Simulation summary

K2Cd(CN)4 (Fd-3m) / HSE / formation energy per atom -0.06 eV per atom